crystal & symmetry & case & functional & density of states N(E) averaged over approximately E_F ± 0.4 eV [states/eV per atom] \\
\hline
Sr2Zn3Ga5 & P-4m2 & neutral Sr vacancy, 30-atom cell & r2SCAN & 0.349 \\
Mg4La2IrCu & Amm2 & neutral native Ir interstitial (Ir(i)), 24 atoms per supercell & HSE06 & 0.450 \\